First-principles data

an optimally tuned hybrid (PBE-based, with a spin-orbit correction) run on K2LiSb3O9 (space group P-3) finished: calculated smallest vertical gap minus fundamental gap at the optimally tuned hybrid level = 0.14 eV
an optimally tuned hybrid (PBE-based, with a spin-orbit correction) run on LiInI4 (space group P21/c) finished: calculated smallest vertical gap minus fundamental gap at the optimally tuned hybrid level = 0.00 eV
an optimally tuned hybrid (PBE-based, with a spin-orbit correction) run on Li2Lu3HfTa2O11N (space group P1) finished: calculated smallest vertical gap minus fundamental gap at the optimally tuned hybrid level = 0.00 eV
an optimally tuned hybrid (PBE-based) run on KCN (space group P1) finished: calculated smallest vertical gap minus fundamental gap at the optimally tuned hybrid level = 0.01 eV, tuned percentage of short-range HF exchange = 40.2 %, position variance ⟨r²⟩ − ⟨r⟩² of the tuning Wannier function = 4.45 Å²